{"formula": "monoclinic Hf0.5Zr0.5O2, space group P21/c, with Ge substituted on 6.25% of the cation sublattice", "case": "stress-free, one quasi-random Hf15Zr15Ge2O64 cell", "xc": "r2SCAN+rVV10", "effective coordination of O atoms": 3.3, "d_mean(O), bond length [angstrom]": 2.111}
{"formula": "P42/nmc-phase Hf0.5Zr0.5O2 whose cation sites are 6.25% Ga and whose O sites are 1.56% vacant, the vacancies compensating the dopant", "case": "clamped to the polar phase's (111) plane at +1% biaxial strain, in its own lowest orientation, one quasi-random Hf15Zr15Ga2O63 cell", "xc": "r2SCAN+rVV10", "remark": "the tetragonal cell is distorted, and is tetragonal only on average", "effective coordination of O atoms": 3.2, "d_mean(O), bond length [angstrom]": 2.119}
{"formula": "monoclinic (P21/c) Hf0.5Zr0.5O2 with Gd on 6.25% of the cation sites and F on 3.12% of the anion sites", "case": "stress-free, one quasi-random Hf15Zr15Gd2O62F2 cell", "xc": "r2SCAN+rVV10", "effective coordination of O atoms": 3.4, "d_mean(O), bond length [angstrom]": 2.140, "effective coordination of F atoms": 2.8, "d_mean(F), bond length [angstrom]": 2.213}
{"formula": "polar orthorhombic (Pca21) ZrO2 with Y on 6.25% of the cation sites and Nb on 6.25% of the cation sites", "case": "(001) film at -2% biaxial strain, one quasi-random Zr28Y2Nb2O64 cell", "xc": "r2SCAN+rVV10", "effective coordination of O atoms": 3.4, "d_mean(O), bond length [angstrom]": 2.125}
{"formula": "monoclinic (P21/c) Hf0.5Zr0.5O2 with Sc on 6.25% of the cation sites and compensating vacancies on 1.56% of the O sites", "case": "clamped to the polar phase's (001) plane at -2% biaxial strain, in its own lowest orientation, one quasi-random Hf15Zr15Sc2O63 cell", "xc": "r2SCAN+rVV10", "effective coordination of O atoms": 3.4, "d_mean(O), bond length [angstrom]": 2.112}
{"formula": "(Ba, W) co-doped monoclinic ZrO2 (P21/c) with 6.25% Ba and 6.25% W on the cation sites", "case": "stress-free, one quasi-random Zr28Ba2W2O64 cell", "xc": "r2SCAN+rVV10", "effective coordination of O atoms": 3.0, "d_mean(O), bond length [angstrom]": 2.107}
{"formula": "antipolar orthorhombic (Pbca) Hf0.5Zr0.5O2 with Ca on 3.12% of the cation sites and compensating vacancies on 1.56% of the O sites", "case": "clamped to the polar phase's (111) plane at -2% biaxial strain, in its own lowest orientation, one quasi-random Zr16Hf15CaO63 cell", "xc": "r2SCAN+rVV10", "effective coordination of O atoms": 3.4, "d_mean(O), bond length [angstrom]": 2.126}
{"formula": "monoclinic (P21/c) Hf0.5Zr0.5O2 with La on 6.25% of the cation sites and compensating vacancies on 1.56% of the O sites", "case": "clamped to the polar phase's (111) plane at -3% biaxial strain, in its own lowest orientation, one quasi-random Hf15Zr15La2O63 cell", "xc": "r2SCAN+rVV10", "effective coordination of O atoms": 3.3, "d_mean(O), bond length [angstrom]": 2.124}
{"formula": "vacancy-compensated Sr-doped Hf0.5Zr0.5O2 in the antipolar Pbca structure, 3.12% Sr on cation sites, 1.56% V_O on O sites", "case": "stress-free, one quasi-random Zr16Hf15SrO63 cell", "xc": "r2SCAN+rVV10", "effective coordination of O atoms": 3.4, "d_mean(O), bond length [angstrom]": 2.137}
{"formula": "O-deficient, Ga-doped monoclinic Hf0.5Zr0.5O2 (P21/c), 12.5% of cation sites holding Ga and 3.12% of O sites empty for charge neutrality", "case": "clamped to the polar phase's (001) plane at +2% biaxial strain, in its own lowest orientation, one quasi-random Hf14Zr14Ga4O62 cell", "xc": "r2SCAN+rVV10", "effective coordination of O atoms": 3.3, "d_mean(O), bond length [angstrom]": 2.102}
{"formula": "O-deficient, Gd-doped monoclinic Hf0.5Zr0.5O2 (P21/c), 6.25% of cation sites holding Gd and 1.56% of O sites empty for charge neutrality", "case": "clamped to the polar phase's (001) plane at -2% biaxial strain, in its own lowest orientation, one quasi-random Hf15Zr15Gd2O63 cell", "xc": "r2SCAN+rVV10", "effective coordination of O atoms": 3.3, "d_mean(O), bond length [angstrom]": 2.118}
{"formula": "Hf0.5Zr0.5O2 (polar orthorhombic, No. 29) doped with Ta on 6.25% of cation sites and N on 3.12% of anion sites", "case": "stress-free, one quasi-random Hf15Zr15Ta2O62N2 cell", "xc": "r2SCAN+rVV10", "effective coordination of O atoms": 3.4, "d_mean(O), bond length [angstrom]": 2.134, "effective coordination of N atoms": 3.6, "d_mean(N), bond length [angstrom]": 2.100}
{"formula": "polar o-Hf0.5Zr0.5O2 with 6.25% of the cations replaced by Si", "case": "clamped to the polar phase's (111) plane at -2% biaxial strain, in its own lowest orientation, one quasi-random Hf15Zr15Si2O64 cell", "xc": "r2SCAN+rVV10", "effective coordination of O atoms": 3.1, "d_mean(O), bond length [angstrom]": 2.075}
{"formula": "P42/nmc-phase Hf0.5Zr0.5O2 whose cation sites are 6.25% Ca and whose O sites are 3.12% vacant, the vacancies compensating the dopant", "case": "clamped to the polar phase's (111) plane at 0% biaxial strain, in its own lowest orientation, one quasi-random Hf15Zr15Ca2O62 cell", "xc": "r2SCAN+rVV10", "remark": "the tetragonal cell is distorted, and is tetragonal only on average", "effective coordination of O atoms": 3.4, "d_mean(O), bond length [angstrom]": 2.150}
{"formula": "baddeleyite-type (P21/c) Hf0.5Zr0.5O2 with Al substituting 6.25% of the cations, dopant-compensating vacancies on 1.56% of the O sites and additional uncompensated vacancies on 1.56% of the O sites", "case": "stress-free, one quasi-random Hf15Zr15Al2O62 cell", "xc": "r2SCAN+rVV10", "effective coordination of O atoms": 3.3, "d_mean(O), bond length [angstrom]": 2.113}
{"formula": "HfO2 in the polar orthorhombic Pca2_1 structure with Al replacing 6.25% and Ti replacing 3.12% of the cations, charge-balanced by vacancies on 1.56% of the O sites", "case": "stress-free, one quasi-random Hf29Al2TiO63 cell", "xc": "r2SCAN+rVV10", "effective coordination of O atoms": 3.3, "d_mean(O), bond length [angstrom]": 2.100}
{"formula": "polar o-Hf0.5Zr0.5O2 with 6.25% of the cations replaced by Ti", "case": "(001) film at +1% biaxial strain, one quasi-random Hf15Zr15Ti2O64 cell", "xc": "r2SCAN+rVV10", "effective coordination of O atoms": 3.3, "d_mean(O), bond length [angstrom]": 2.129}
{"formula": "Zn-doped polar orthorhombic Hf0.5Zr0.5O2 (Pca2₁) with Zn on 3.12% of cation sites and charge-compensating vacancies on 1.56% of O sites", "case": "(001) film at +2% biaxial strain, one quasi-random Zr16Hf15ZnO63 cell", "xc": "r2SCAN+rVV10", "effective coordination of O atoms": 3.3, "d_mean(O), bond length [angstrom]": 2.144}
{"formula": "m-ZrO2 (space group P21/c) with substitutional Gd at 3.12% and Ga at 3.12% of cation sites plus charge-compensating vacancies at 1.56% of O sites", "case": "stress-free, one quasi-random Zr30GdGaO63 cell", "xc": "r2SCAN+rVV10", "effective coordination of O atoms": 3.4, "d_mean(O), bond length [angstrom]": 2.137}
{"formula": "polar o-Hf0.5Zr0.5O2 with 6.25% of the cations replaced by Ti", "case": "stress-free, one quasi-random Hf15Zr15Ti2O64 cell", "xc": "r2SCAN+rVV10", "effective coordination of O atoms": 3.4, "d_mean(O), bond length [angstrom]": 2.126}
{"formula": "P42/nmc-phase Hf0.5Zr0.5O2 whose cation sites are 6.25% Al and whose O sites are 1.56% vacant, the vacancies compensating the dopant", "case": "stress-free, one quasi-random Hf15Zr15Al2O63 cell", "xc": "r2SCAN+rVV10", "effective coordination of O atoms": 3.1, "d_mean(O), bond length [angstrom]": 2.105}
{"formula": "tetragonal P42/nmc phase of HfO2 with Y (6.25% of cation sites) and Gd (6.25% of cation sites), charge-balanced by vacancies on 3.12% of the O sublattice", "case": "stress-free, one quasi-random Hf28Y2Gd2O62 cell", "xc": "r2SCAN+rVV10", "remark": "the tetragonal cell is distorted, and is tetragonal only on average", "effective coordination of O atoms": 3.4, "d_mean(O), bond length [angstrom]": 2.154}
{"formula": "antipolar orthorhombic (Pbca) Hf0.5Zr0.5O2 with Sn on 18.8% of the cation sites", "case": "stress-free, one quasi-random Hf13Zr13Sn6O64 cell", "xc": "r2SCAN+rVV10", "effective coordination of O atoms": 3.5, "d_mean(O), bond length [angstrom]": 2.137}
{"formula": "polar orthorhombic (Pca21) ZrO2 with La on 6.25% of the cation sites and Ta on 6.25% of the cation sites", "case": "(001) film at -2% biaxial strain, one quasi-random Zr28La2Ta2O64 cell", "xc": "r2SCAN+rVV10", "effective coordination of O atoms": 3.3, "d_mean(O), bond length [angstrom]": 2.129}